Formula	Space group	Functional	Remark	NH₃ dissociation barrier starting from the gas-phase molecule at the r2SCAN level [eV]
Ho₆P₅(131) surface	C2/m	r2SCAN	on (131), with the saddle 0.14 eV below the gas	0.00